Simulation summary

Hf0.5Zr0.5O2 (polar orthorhombic Pca2₁) doped with Gd on 6.25% of the cation sublattice and charge-balanced by vacancies on 1.56% of O sites, (001)-oriented film at -1% biaxial strain, single Hf15Zr15Gd2O63 special quasirandom structure, lowest unconstrained polarization-switching path found for 32 formula units; DFT (LDA) (remark: not checked against measurements); ferroelectric switching barrier: 32.7 meV per formula unit
diamond cubic Si in Fd-3m, interstitial Pt, charge +1, spin 1/2, about C2h symmetry, nucleus: Si with 4 Si at 2.32 to 2.37 Å, 3.91 Å from the atom with the most spin, mean of 4 alike; DD-PBE0 on HSE06 geometries (remark: probably depends on the cell's size); net unpaired spin inside the atomic Voronoi polyhedron: 0.015 electrons